Calculated properties

When Ba3SbAs (Pnma) is calculated with r²SCAN+rVV10, the magnetic moment is 0.00 μB per atom. When MgPdV2O6 (P-1) is calculated with r²SCAN+U, the average volume per atom is 12.1 A^3/atom. We ran PBEsol+U+V on α-Fe2O3 (element: Fe) and found that its average linear-response Hubbard U is 6.19 eV, its mean extended Hubbard parameter V for metal–ligand pairs (linear response) is 1.07 eV and its d character of the VBM (PBEsol+U+V) is 16 %. We ran r²SCAN+U on LaCu3FeTc3O12 (R-3) and found that its magnetisation with non-collinear order allowed is 0.01 T and its net magnetisation per magnetic atom with non-collinear spins allowed is 0.01 μB. When CuFeTeO5F (Pna2_1) is calculated with r²SCAN+U, the ΔHf is -1.40 eV/atom. When the (010) surface of BaB5O4 (Pmn21) is calculated with PBEsol, the surface energy σ is 1.40 J/m2. We ran r2SCAN on Ir2MnSn (Pmmm) and found that its crystallographic density Dx is 15.02 g/cm^3, its energy above the convex hull of competing phases is 101 meV per atom, its atomisation energy per atom is 5.45 eV/atom and its DOS(EF) is 0.22 per eV per atom. We ran r²SCAN+rVV10 on Fe2Al (P-3m1) and found that its average volume per atom is 12.2 A^3/atom. We ran r2SCAN on Sr3TiO5 (C2/c) (no spin) and found that its average volume per atom is 14.6 A^3/atom. We ran r²SCAN+rVV10 on Cs3(AsF6)F (P4/mbm) and found that its magnetic moment is 0.00 μB per atom. When NbCoPd4 (Amm2) (double counting: fixed, bands: r2scan, kelvin: 600) is calculated with r²SCAN+DMFT at 600 K with a fixed double counting, paramagnetic, the Eg (DMFT, paramagnetic) is 0.0 eV, the ratio of the DMFT effective mass to the band mass is 1.49, the DMFT Sommerfeld coefficient per mole of formula units is 12.2 mJ/(mol K²), the largest long-lived local moment along one axis in paramagnetic DMFT is 0.51 μB and the largest equal-time local moment along one axis in DMFT is 1.72 μB. When BaAu2GeS4 (Pban) is calculated with r2SCAN, the elastic shear modulus is 13 GPa and the tensile modulus is 35 GPa.